DFT results

According to DFT-PBEsol, Sn3GeSi3 [Cm] has a ΔE_f of 0.10 eV per atom.

According to DFT-PBE, NbReB [Fmmm] (+1.5% uniaxial strain along [001]) has an average DOS within approximately ±0.2 eV of the Fermi level of 0.683 states/eV per atom, an energy difference ΔE with respect to the unstrained lattice of 3.380 meV/atom and an axial stress under uniaxial loading (tensile positive) of 5.770 GPa.

According to PET-OMat-S (machine-learned potential), the Ru-Pt compound RuPt [P6̄m2, No. 187] ((112̄0) biaxial strain, ε = +3%) has an energy difference ΔE with respect to the unstrained lattice of 33.39 meV/atom and a mean in-plane normal stress in the tension-positive convention of 12.26 GPa.

According to DFT-PBEsol, the tin sulfide SnS₂ [P4₂/mnm, No. 136] has a density ρ of 4.352 g/cm3, an avg. NN distance r_NN of 2.514 Å, a lattice parameter a of 6.080 Å, a length of lattice vector c of 3.774 Å and an average distance from the S site to its 3 nearest neighbors of 2.555 Å. As measured, SnS2 (hexagonal, P-3m1) has a density of 4.5 g/cm³.